At the TASK level, an O vacancy near the interface of amorphous HfO2 on monolayer MoS2 (4.3 Å into the amorphous HfO2 from interface 2, at a site bonded to 4 Hf) (remark: one site in one model; shallow levels aren't counted; includes a wider rearrangement of the stack; a lower structure may be missing) shows a thermodynamically stable charge state over the entire 1L-MoS2 band gap of 2 e.
According to HISS, an O vacancy near the interface between amorphous Al2O3 and monolayer MoS2, Al2O3 on top (4.4 Å into the amorphous Al2O3 from interface 1, at a site bonded to 3 Al) (remark: one site in one model; shallow levels aren't counted; includes a wider rearrangement of the stack; a lower structure may be missing) has a thermodynamically stable charge state over the entire 1L-MoS2 band gap of 2 e.